{"compound": "AlIn2GaTe2SeS", "space_group": "Cm", "method": "rVV10", "conduction-band effective mass [m0]": 0.12}
{"compound": "tetragonal Re2CoZn", "space_group": "#99", "method": "DFT-LDA", "net magnetization [μB/atom]": 0.2}
{"compound": "tetragonal ZrLiAg", "space_group": "#129", "method": "MACE-MPA-0 (machine-learned potential)", "elastic stiffness constant C44 [GPa]": 28.76, "Poisson's ratio (Hill)": 0.308, "polycrystalline longitudinal sound velocity [km/s]": 3.536, "transverse elastic wave velocity in the polycrystal [km/s]": 1.864, "Debye temperature from elastic constants [K]": 233.2}
{"compound": "cubic LiScAgAl", "space_group": "#216", "method": "HSE12s", "Voigt–Reuss–Hill shear modulus [GPa]": 52.09, "E_Hill [GPa]": 127.5, "elastic stiffness constant C11 [GPa]": 114.0, "elastic stiffness constant C12 [GPa]": 58.61, "elastic stiffness constant C44 [GPa]": 79.39, "Poisson's ratio (Hill)": 0.224}
{"compound": "NiAs-type AuSn", "system": "+1% strain along the [0001] axis, no transverse cell relaxation", "method": "GGA-PBEsol", "lowest optical phonon frequency at Γ (imaginary shown as negative) [cm^-1]": 53.20}
{"compound": "trigonal Mg3Mn2HgS6", "space_group": "#156", "method": "r2SCAN+rVV10", "remark": "not the ground state", "formation enthalpy [eV/atom]": -1.3}
{"compound": "tetragonal BaHgPH", "space_group": "#129", "method": "HSE", "lowest optical phonon frequency at Γ (imaginary shown as negative) [cm^-1]": 23.07}
{"compound": "tetragonal Fe2CoGe", "space_group": "#123", "system": "ε_biax = +1% in the (100) plane", "method": "PET-OMat-S (machine-learned potential)", "lowest optical phonon frequency at Γ (imaginary shown as negative) [cm^-1]": 140.9}
{"compound": "Ba2N2H", "space_group": "C2/c", "method": "AM05", "density of electronic states g(E) within roughly 0.2 eV on either side of the Fermi level [states/eV per atom]": 0.409}
{"compound": "cubic Co7Al", "space_group": "#225", "system": "under uniaxial strain of -0.75% in the [001] direction", "method": "r²SCAN", "lowest optical phonon frequency at Γ (imaginary shown as negative) [cm^-1]": 133.2}
{"compound": "orthorhombic cobalt(II) oxide", "space_group": "#36", "measured": "CoO (NaCl type): ordered moment 3.8 μB (for Co, low temperature, type 2 structure, moment 11.5 deg from [001], neutron diffraction)", "method": "GGA-PBEsol", "density of electronic states g(E) within roughly 0.4 eV on either side of the Fermi level [states/eV per atom]": 0.838, "maximum local spin moment [μ_B]": 1.880}
{"compound": "monoclinic Pb2CdSn3S6", "space_group": "#12", "method": "GGA-PBEsol", "formation enthalpy [eV/atom]": -0.5}